First-principles data

[r²SCAN shifted to the HSE06 gap] Co2NbSb2Y (Pmn2_1, orthorhombic): index of refraction for a-polarized light (589 nm) = 5.63, refractive index n_b at 589 nm = 5.79, refractive index for 589 nm light polarised parallel to the c-axis = 5.98